PBE0@PBE run on Ga2SeS (R3m, no. 160), ultrathin sheet, 2-layer (remark: doubtful) finished: electron affinity = 3.1 eV
WC run on Hf2TiCN2 (Imm2, no. 44), (010)-oriented surface, 9.0 Å thick film (remark: doubtful: it includes the strain energy of another functional's geometry) finished: surface energy = 1.8 J/m²
HSE run on Al8AsP3Sb4 (R3m, no. 160) (remark: doubtful: it includes the strain energy of another functional's geometry) finished: energy of mixing from Al2AsSb and Al2PSb in the R3m structure = 1.087 meV/atom
MACE-MPA-0 (machine-learned potential) run on HfTi2WSi8 (Pm, no. 6), neutral hafnium-on-titanium antisite defect (HfTi) (site 2 of 2), 24-atom cell, chemical potentials of the pure elements finished: defect formation energy = 0.3 eV
GGA-PBE run on Ti3CoPd2Ge3 (Amm2, no. 38) (remark: without LO-TO splitting) finished: top optical phonon = 276 cm⁻¹
GGA-PBEsol run on LiGaS2 (P-3m1, no. 164), phosphorus-for-sulfur substitution (PS), 1 out of 18 finished: lattice constant a = 3.507 Å, lattice constant c = 6.074 Å, mean distance from the doped site to its 6 nearest neighbours = 2.536 Å, change in volume per atom = 0.386 %
SCAN run on Mg3B2O6 (Pnnm, no. 58), mercury-for-boron substitution (HgB), 25% Hg substitution finished: net spin moment of the cell = 1 μB, largest spin moment on one atom = 0.333 μB
LDA run on Mg3CdZn2O6 (P3m1), neutral O vacancy (next to 1 Mg and 3 Zn), 36-atom cell finished: mean outward shift of the defect site's first shell of neighbours = -0.124 Å, largest shift of a host atom = 0.160 Å
r²SCAN run on Mg2CdZn2O5 (Cm, no. 8), neutral interstitial hydrogen (H(i)), 30-atom cell, chemical potentials of the pure elements finished: defect formation energy = 0.4 eV
MACE-MPA-0 (machine-learned potential) run on VNiSi (F-43m, no. 216) finished: bulk modulus = 168 GPa
GGA-PBEsol run on Sn3Ge (C2/c), (001) surface, 6.0 Å film finished: work function = 4.3 eV
GGA-PBE run on Li2FeCoP2 (P-4m2), Na substituting for Li, 1 in 8 finished: substitution energy = 0.9 eV
MACE-MPA-0 (machine-learned potential) run on PdNi4 (R-3m, no. 166) finished: elastic constant C44 = 79.62 GPa, Poisson's ratio (Hill average) = 0.311, longitudinal speed of sound in a polycrystal = 5.815 km/s, transverse speed of sound in a polycrystal = 3.044 km/s, elastic Debye temperature = 443.0 K
GGA-PBE run on OsPtO4 (Cmmm, no. 65), neutral platinum vacancy defect (VPt), 24-atom cell, chemical potentials of the pure elements finished: defect formation energy = 0.7 eV
GGA-PBE run on Cu3Sn (P63/mmc, no. 194), neutral copper vacancy defect (VCu), 24-site supercell, μ_Sn at the Sn-rich limit (remark: doubtful: it includes the strain energy of another functional's geometry) finished: defect formation energy = 0.3 eV
LDA (VWN) run on LiAg3Cl4 (C2/m, no. 12), (100)-oriented surface, 19.1 Å thick film (remark: doubtful: it includes the strain energy of another functional's geometry) finished: surface energy = 0.2 J/m²